Computed values

ordered Sc0.5In0.5N in R-3m (-0.5% (0001) biaxial strain) was studied in PBEsol, where its volume equals 11.9 Å³ per atom.
Within r2SCAN, MgSnN2 in P3m1 is found to have a volume of 14.0 Å³ per atom.